compound	space group	theory	energy relative to the composition-weighted average of SnS2 and SnSe2 in their Fd-3m forms [meV/atom]
SnSeS	Imma	PET-OMAD-S (machine-learned potential)	4.909